Within PBEsol+D3, a 2D sheet of rhombohedral Bi2 Se2 Te1 [#160] (3-layer slab) (remark: doubtful) is found to have an E_vac − E_CBM of 4.61 eV.

Mg2HgS3 [Fdd2] was studied in SCAN+rVV10 (remark: doubtful: it includes the strain energy of another functional's geometry), where its formation energy per atom equals -1.19 eV/atom.

Within r²SCAN, indium substituting for silicon (In_{Si}) in cubic Cr1 Ir1 Si1 V1 [#216] (with 25% indium) is found to have an electronic DOS in a window of about ±0.4 eV centered on the Fermi energy of 0.523 states/eV per atom.

Within GLLB-SC, orthorhombic potassium metatantalate (KTaO₃) [#38] (remark: doubtful) is found to have a hole effective mass mh* harmonically averaged over directions of 1.714 m_0.

Within HSE06, tetragonal zinc gallium sulfide (ZnGa₂S₄) [#111] is found to have a theoretical max. energy gap near EF of 3.139 eV and a theoretical occupied-unoccupied gap of 3.139 eV.

Os substituting for Fe in K3NaFe2O8 [P-3m1] (1 in 4) was studied in MVS (remark: doubtful: the moment doesn't fit the electron count, so bands are partly filled on this k-mesh), where its total spin moment per cell equals 4.24 Bohr magnetons and its largest local magnetic moment (spin contribution) equals 1.625 Bohr magnetons.

Within r²SCAN, a neutral tungsten vacancy defect (v_{W}) (site 3 of 4) in monoclinic Nb1 Ta2 W4 [#8] (relative to the pure elements, supercell of 28 atoms) is found to have an energy of formation of 4.14 eV.

A (010) slab of monoclinic Ag1 Bi1 Se3 Sr1 [#11] (6.3 Å thick layer) was studied in rev-vdW-DF2 (remark: doubtful: it includes the strain energy of another functional's geometry), where its surface energy equals 0.71 J/m^2.